{"formula": "gas-phase reaction [V(SMe)4]2 → 2 V(SMe)4", "xc": "a collision-limit estimate on PBE0-D3(BJ)", "remark": "not checked against measurements; a ground state's spin is unsure", "upper limit of log10 k∞ (k∞ in s⁻¹) at 200 °C": 7.0, "upper limit of log10 k∞ (k∞ in s⁻¹) at 300 °C": 9.2, "upper limit of log10 k∞ (k∞ in s⁻¹) at 400 °C": 10.6}
{"formula": "gas-phase reaction MgEtCl → MgCl + Et", "xc": "a collision-limit estimate on CCSD(T)//PBE0-D3(BJ)", "remark": "not checked against measurements", "upper limit of log10 k∞ (k∞ in s⁻¹) at 200 °C": -8.0, "upper limit of log10 k∞ (k∞ in s⁻¹) at 300 °C": -3.4, "upper limit of log10 k∞ (k∞ in s⁻¹) at 400 °C": -0.2}
{"formula": "gas-phase reaction Ni(CO)3(CNMe) → Ni(CO)3 + CNMe", "case": "CNMe: methyl isocyanide", "xc": "a collision-limit estimate on r2SCAN-D4//PBE0-D3(BJ)", "remark": "not checked against measurements", "upper limit of log10 k∞ (k∞ in s⁻¹) at 200 °C": 0.9, "upper limit of log10 k∞ (k∞ in s⁻¹) at 300 °C": 3.8, "upper limit of log10 k∞ (k∞ in s⁻¹) at 400 °C": 5.8}
{"formula": "the gas-phase reaction CuCp(CO) → CuCp + CO", "xc": "a collision-limit estimate on r2SCAN-D4//PBE0-D3(BJ)", "remark": "not checked against measurements", "upper limit of log10 k∞ (k∞ in s⁻¹) at 200 °C": -10.4, "upper limit of log10 k∞ (k∞ in s⁻¹) at 300 °C": -5.5, "upper limit of log10 k∞ (k∞ in s⁻¹) at 400 °C": -2.0}
{"formula": "gas-phase reaction MoO(NEtMe)4 → MoO(NEtMe)3 + NEtMe", "xc": "a collision-limit estimate on ωB97M(2)//PBE0-D3(BJ)", "remark": "not checked against measurements", "upper limit of log10 k∞ (k∞ in s⁻¹) at 200 °C": 2.8, "upper limit of log10 k∞ (k∞ in s⁻¹) at 300 °C": 6.0, "upper limit of log10 k∞ (k∞ in s⁻¹) at 400 °C": 8.3}
{"formula": "gas-phase reaction W(NtBu)2Me2 → W(NtBu)2Me + Me", "xc": "a collision-limit estimate on ωB97M-V//PBE0-D3(BJ)", "remark": "not checked against measurements", "upper limit of log10 k∞ (k∞ in s⁻¹) at 200 °C": -17.5, "upper limit of log10 k∞ (k∞ in s⁻¹) at 300 °C": -11.2, "upper limit of log10 k∞ (k∞ in s⁻¹) at 400 °C": -6.8}
{"formula": "the gas-phase reaction AsCl3 → AsCl2 + Cl", "xc": "a collision-limit estimate on ωB97M(2)//PBE0-D3(BJ)", "remark": "not checked against measurements", "upper limit of log10 k∞ (k∞ in s⁻¹) at 200 °C": -16.8, "upper limit of log10 k∞ (k∞ in s⁻¹) at 300 °C": -10.9, "upper limit of log10 k∞ (k∞ in s⁻¹) at 400 °C": -6.8}
{"formula": "gas-phase reaction SbH2(NH2) → SbH2 + NH2", "xc": "a collision-limit estimate on ωB97M(2)//PBE0-D3(BJ)", "remark": "not checked against measurements", "upper limit of log10 k∞ (k∞ in s⁻¹) at 200 °C": -11.1, "upper limit of log10 k∞ (k∞ in s⁻¹) at 300 °C": -6.2, "upper limit of log10 k∞ (k∞ in s⁻¹) at 400 °C": -2.7}